Simulation summary

Crystal & Symmetry & Case & Functional & Remark & Result \\
\hline
C1 Hf2 N4 & No. 164 & Al incorporated on the Hf sublattice & r2SCAN with HSE06 band edges & - & transition level above valence band (0/-1) 0.37 eV; transition level below conduction band (0/-1) 3.17 eV \\
Cu2ZnSn0.625Ge0.375S4 & No. 31 & random solid solution & r2SCAN meta-GGA & - & volume 19.3 Å³ per atom \\
Cd2 S1 Se2 Zn1 & No. 36 & N incorporated on the Se sublattice & DD-RSH-CAM & further charges may be stable & transition level above valence band (0/-1) 0.75 eV; transition level below conduction band (0/-1) 1.84 eV \\
AsPO4 & Pnma & (011) surface, ending in As over O, from the bulk band edges & r2SCAN+rVV10 & - & electron affinity 2.86 eV \\
tetragonal WSi2 & - & single arsenic impurity atom & r2SCAN meta-GGA & it replaces Si & heat of solution at saturation 0.96 eV; change of volume 2.9 Å³ per solute atom \\
CsCl-type GdCd & Pm-3m & (111) surface, ending in half a plane of Cd over Gd & r2SCAN meta-GGA & - & work function 3.32 eV \\
α-PbO2-type GeO2(001) & - & terminated by O over Ge & r2SCAN meta-GGA & - & filled surface states above valence top 0.22 eV; tensile surface stress averaged over directions -3.5 N/m \\
lanthanum iridium oxide La2Ir2O7 & No. 227 & - & r2SCAN meta-GGA & - & states at Fermi level with spin-orbit coupling 0.41 per eV per atom; cohesive energy with spin-orbit coupling 5.90 eV/atom \\
B1 Bi1 O3 & No. 14 & C incorporated on the O sublattice, Wyckoff position 4e (0.43, 0.61, 0.33), at the chemical potential limit most favorable to the defect & r2SCAN with HSE06 band edges & - & formation energy with Fermi level at valence band top (charge -2) 9.54 eV \\
HfSTe & No. 164 & random solid solution & r2SCAN+rVV10 & - & volume 27.5 Å³ per atom \\
Ag2VO2(AsO4) & P-1 & (001) surface, ending in half a plane of O over Ag, from the bulk band edges & HSE06 hybrid DFT & - & electron affinity 4.66 eV \\
BaSi2O5 & Pnma & (210) surface, ending in half a plane of O over O and Ba & r2SCAN meta-GGA & - & filled surface states above valence top 0.60 eV; empty surface states below conduction bottom 0.73 eV; tensile surface stress averaged over directions 0.2 N/m \\